Simulation summary

compound; space group; method; result
Rb3AuTe2; R-3c; r2SCAN+rVV10; energy of formation -0.98 eV/atom
Sr2MnNbO6; C2/c, monoclinic; r2SCAN+U; "mean Bader charge (Sr) 1.63 e; mean Bader charge (Mn) 1.86 e; mean Bader charge (Nb) 2.81 e; mean Bader charge (O) -1.32 e"
Sr2NiIr3As4; P-4m2, tetragonal; r2SCAN; states at Fermi level with spin-orbit coupling 0.49 per eV per atom
Na2SrThBr8; P2/m, monoclinic; r2SCAN+rVV10; "mean Bader charge (Na) 0.88 e; mean Bader charge (Sr) 1.60 e; mean Bader charge (Th) 2.47 e; mean Bader charge (Br) -0.73 e"
InAsS4; I-4; r2SCAN+rVV10; "gap slope with pressure -69.6 meV/GPa; computed gap slope with log volume 1.56 eV; computed least direct gap slope with log volume 1.24 eV; hydrostatic bulk modulus 22.4 GPa"
TaZn2; P63/mmc, hexagonal; r2SCAN; "field gradient Vzz (Ta) -3.93 ×10²¹ V/m²; field gradient's asymmetry (Ta) 0.00; quadrupole coupling size (Ta) 301 MHz; highest NQR line (Ta) 64.5 MHz"
ZrAgZn; P63/mmc, hexagonal; r2SCAN; "field gradient Vzz (Zr) 2.62 ×10²¹ V/m²; field gradient's asymmetry (Zr) 0.00; quadrupole coupling size (Zr) 11.1 MHz; highest NQR line (Zr) 3.34 MHz; field gradient Vzz (Ag) 8.58 ×10²¹ V/m²; field gradient's asymmetry (Ag) 0.00"
AgCoAsO4; I-4, tetragonal; r2SCAN+U shifted to the HSE06 gap; "refractive index at long wavelengths 1.78; electronic permittivity 3.17; refractive index at 589 nm 1.82; birefringence at long wavelengths 0.033; birefringence at 589 nm 0.034; Abbe number 28"